First-principles data

[r2SCAN on HSE06 geometries] 4H-SiC, C self-interstitial adjacent to a substitutional S impurity at the C site (C_i–S_C), 4H polytype, charge +1, spin 1/2, on the hexagonal site of C, about C1 symmetry, nucleus: Si with 4 C at 1.86 to 1.89 Å, 2.25 Å from the atom with the most spin: spin density integrated over the atom's Voronoi cell = 0.027 electrons
[DD-PBE0 on HSE06 geometries] monoclinic HfO2, O vacancy defect adjacent to a substitutional S impurity at the O site (VO–SO), charge -1, spin 1/2, on the O site with 3 Hf at a mean 2.08 Å and the O site with 3 Hf at a mean 2.08 Å, about C1 symmetry, nucleus: Hf with 5 O at 2.12 to 2.37 Å and 1 S at 2.37 Å, with the most spin (remark: this charge is never the stable one): spin density integrated over the atom's Voronoi cell = 0.403 electrons